β-magnesium arsenide was studied in r²SCAN, where its mean mass of the heavier carrier equals 0.33 mₑ.
Within r2SCAN+rVV10, GePSbZn in #17 is found to have a mean mass of the heavier carrier of 0.35 mₑ.
Sr3PbS4 in I4/mmm was studied in r²SCAN, where its mean mass of the heavier carrier equals 0.30 mₑ.
GaNbO6Sr2 in #148 was studied in r2SCAN+rVV10, where its mean mass of the heavier carrier equals 2.07 mₑ and its ratio of the heavier carrier's mean mass to the lighter one's equals 1.01.
Tl2HgSnS4 in I-42m was studied in r²SCAN, where its mean mass of the heavier carrier equals 0.74 mₑ.
CaZr(BO3)2 (calcium zirconium borate) in #148 was studied in r²SCAN, where its mean mass of the heavier carrier equals 2.37 mₑ and its ratio of the heavier carrier's mean mass to the lighter one's equals 1.08.
Ba3Pb5S8 in #166 was studied in r2SCAN+rVV10, where its mean mass of the heavier carrier equals 0.33 mₑ.
Within r²SCAN, CaO6Rb2Te2 in #166 is found to have a mean mass of the heavier carrier of 5.49 mₑ and a ratio of the heavier carrier's mean mass to the lighter one's of 2.67.
ZnGa2Se4 (zinc gallium selenide) in #25 was studied in r²SCAN, where its mean mass of the heavier carrier equals 0.77 mₑ.
Within r²SCAN, pyrite-type cadmium peroxide is found to have a mean mass of the heavier carrier of 2.51 mₑ and a ratio of the heavier carrier's mean mass to the lighter one's of 2.03.
HSeTl in #11 was studied in r²SCAN, where its mean mass of the heavier carrier equals 0.41 mₑ.
Within r²SCAN, BaP2Zn2 in #164 is found to have a mean mass of the heavier carrier of 0.45 mₑ.
Within r2SCAN+rVV10, orthorhombic GeS in Pnma is found to have a mean mass of the heavier carrier of 1.04 mₑ.
Within r²SCAN, As2CaMg2 in #164 is found to have a mean mass of the heavier carrier of 0.43 mₑ.
Within r²SCAN, CdP2SrZn in #11 is found to have a mean mass of the heavier carrier of 0.40 mₑ.
Within r²SCAN, HgAs2O6 in P-31m is found to have a mean mass of the heavier carrier of 1.05 mₑ.
AsLiTe2 in #9 was studied in r²SCAN, where its mean mass of the heavier carrier equals 0.73 mₑ.
BaGaOSb in #31 was studied in r²SCAN, where its mean mass of the heavier carrier equals 0.28 mₑ.
Within r²SCAN, As6Hg7O18 in #155 is found to have a mean mass of the heavier carrier of 4.50 mₑ.
AsO8PSb2 in #2 was studied in r²SCAN, where its mean mass of the heavier carrier equals 1.55 mₑ and its ratio of the heavier carrier's mean mass to the lighter one's equals 1.29.
AsO4Sb in #11 was studied in r²SCAN, where its mean mass of the heavier carrier equals 0.99 mₑ and its ratio of the heavier carrier's mean mass to the lighter one's equals 1.06.
vacancy-ordered double perovskite cesium hafnium bromide in #225 was studied in r2SCAN+rVV10, where its mean mass of the heavier carrier equals 1.77 mₑ and its ratio of the heavier carrier's mean mass to the lighter one's equals 1.06.
Ca3GeSe4 in #31 was studied in r2SCAN+rVV10, where its mean mass of the heavier carrier equals 0.29 mₑ.
I6NaRb2Sc in #225 was studied in r2SCAN+rVV10, where its mean mass of the heavier carrier equals 2.41 mₑ and its ratio of the heavier carrier's mean mass to the lighter one's equals 2.02.